Pb2ZrTiO6 in R3m, No. 160, Sn dopant on a Ti site (SnTi) | DD-RSH-CAM | transition level ε(0/+1) measured from the VBM: 0.15 eV | donor ionization energy (0/+1): 4.24 eV
Ga_Sn in free-standing monolayer 1T-SnS2 | HSE06 hybrid DFT (remark: the defect holds the carrier little better than the perfect sheet does; the same atoms are lower as another defect; such values missed their lab check) | transition level ε(+1/+2) measured from the VBM: -0.59 eV | transition level ε(+1/+2) measured down from the CBM: 3.12 eV | vacuum-aligned ε(+2/+1): -8.04 eV
Si2ON2 in Cmc21, B on O's site | HSE06 hybrid DFT (remark: the host's gap may be too narrow) | transition level ε(+1/+3) measured from the VBM: 0.95 eV | transition level ε(+1/+3) measured down from the CBM: 5.65 eV | transition level ε(0/+1) measured from the VBM: 2.52 eV | donor ionization energy (0/+1): 4.07 eV | acceptor ionization energy (-1/0): 3.68 eV | transition level ε(-1/0) measured down from the CBM: 2.92 eV
MgO in Fm-3m, No. 225, S dopant on an O site (SO), ground-state structure at each charge state q | DD-r2SCAN (remark: not checked against measurements) | transition level ε(0/+1) measured from the VBM: 1.53 eV | linear pressure coefficient of ε(+1/0) − E_VBM: 5 meV/GPa | pressure coefficient of the energy separation from the (+1/0) level up to the CBM: 59 meV/GPa
an adatom of S on free-standing monolayer 2H-MoTe2 | r2SCAN+rVV10 (remark: such values missed their lab check) | acceptor ionization energy (-1/0): 1.36 eV | transition level ε(-1/0) measured down from the CBM: -0.19 eV | vacuum-aligned ε(0/-1): -3.71 eV
B-Ta2O5 in C2/c, No. 15, Cr dopant on a Ta site (CrTa) | HSE06 hybrid DFT (remark: less sure for a partly filled d or f shell; the host's gap is unsure; this method missed its lab check) | transition level ε(0/+1) measured from the VBM: 1.05 eV | donor ionization energy (0/+1): 3.71 eV | acceptor ionization energy (-1/0): 1.61 eV | transition level ε(-1/0) measured down from the CBM: 3.15 eV | transition level ε(-2/-1) measured from the VBM: 1.92 eV | transition level ε(-2/-1) measured down from the CBM: 2.84 eV
low quartz (SiO2), Be dopant on a Si site (BeSi), net spin moment: 1 μB for charge +1, 0 μB for charge 0 | HISS (remark: the same atoms are lower as another defect; the spin is unsure; this method missed its lab check) | transition level ε(0/+1) measured from the VBM: 1.18 eV | donor ionization energy (0/+1): 7.79 eV
Sn_Bi in free-standing monolayer BiOCl | r2SCAN+rVV10 (remark: one charge is never the lowest in HSE06 (negative U); such values missed their lab check) | transition level ε(0/+1) measured from the VBM: 1.91 eV | donor ionization energy (0/+1): 1.28 eV | vacuum-aligned ε(+1/0): -5.80 eV | acceptor ionization energy (-1/0): 1.58 eV | transition level ε(-1/0) measured down from the CBM: 1.61 eV | vacuum-aligned ε(0/-1): -6.13 eV
Se-substitutional N in freestanding ML 2H-WSe2 | r2SCAN+rVV10 + spin-orbit coupling (remark: such values missed their lab check) | acceptor ionization energy (-1/0): 0.47 eV | transition level ε(-1/0) measured down from the CBM: 0.94 eV | vacuum-aligned ε(0/-1): -4.62 eV
InGaZnO4 in P2/m, No. 10, Zn vacancy (VZn), ordered cation arrangement, net magnetization 0 μB (q = 0), 1 μB (q = -1), local-minimum rather than ground-state structure for q = 0 | r2SCAN meta-GGA (remark: one charge is never the lowest (negative U); may be a broken-symmetry spin state; this method missed its lab check) | acceptor ionization energy (-1/0): 0.07 eV | transition level ε(-1/0) measured down from the CBM: 1.72 eV
monoclinic HfO2 in P21/c, N on O's site next to interstitial H, on the O site with 3 Hf neighbours at a mean 2.08 Å, net spin 1 μB at charge +1 and 0 μB at charge 0 | DD-r2SCAN (remark: one charge is never the lowest (negative U)) | transition level ε(0/+1) measured from the VBM: 1.67 eV | donor ionization energy (0/+1): 4.91 eV
ordered Hf0.5Zr0.5O2 in Pc, No. 7, Co dopant on a Hf site (CoHf), alloy with ordered site occupancies, energetically preferred defect structure taken separately for each charge | HSE06 hybrid DFT (remark: not checked against measurements) | transition level ε(-3/-2) measured from the VBM: 5.49 eV | linear pressure coefficient of ε(-2/-3) − E_VBM: 23 meV/GPa | pressure coefficient of the energy separation from the (-2/-3) level up to the CBM: -12 meV/GPa